Calculated properties

Calculations on tetragonal Ba₃SnTi₂O₉ (barium tin titanium oxide) (No. 123) with HSE06 yield a calculated VBM–CBM gap of 3.10 eV.